DFT results

Task: estimate the transition-state theory on optB88-vdW//r2SCAN+rVV10 (no better than guessing on published processes) result for the initial uptake of MoO2Cl2 after the inhibitor butanal (100 Pa; a full layer wherever it stays) on bare W(110) versus amorphous HfO2 with 6.7 OH per nm² (precursor at 10 Pa) (remark: r2SCAN+rVV10 missed its lab check on sticking probabilities; first steps on ideal surfaces, not a film's selectivity; one patch of a glass that a learned potential made; the limits are for a further step that takes 1 s or no time; this approach missed its lab check on selectivity; uptake on HfO2 is rough; uptake on W(110) may be too high).
Answer: lower limit of log10 of the uptake rate on W(110) over that on HfO2 (400 °C) -4.5, lower limit of log10 of the uptake rate on W(110) over that on HfO2 (550 °C) -6.9, upper limit of log10 of the uptake rate on W(110) over that on HfO2 (400 °C) 0.0 and upper limit of log10 of the uptake rate on W(110) over that on HfO2 (550 °C) 0.1